Q: What does HSE06@PBE give for the (001) surface plane of Ag2CO3 in P21/m, No. 11 (slab thickness = 9.8 Å)?
A: The calculated min. direct gap is 2.616 eV.

Task: estimate the DFT (r2SCAN) result for the (11-20) surface plane of delafossite CuRhO2 (slab thickness = 7.7 Å) (remark: doubtful: the gap is so narrow that the bands may be crossed or inverted).
Answer: calculated min. direct gap 0.099 eV

Task: estimate the DFT (r2SCAN) result for the (100) surface plane of Zn5S4Te in I-4m2, No. 119 (slab thickness = 3.9 Å) (remark: doubtful: the cells may differ in a second way, such as a distortion that only some of them made, so their differences needn't come from the stated change).
Answer: calculated min. direct gap 2.208 eV

Task: estimate the hybrid DFT (HSE06) result for the (11-20) surface plane of In2PAs in R3m, No. 160 (slab thickness = 8.6 Å).
Answer: calculated min. direct gap 1.618 eV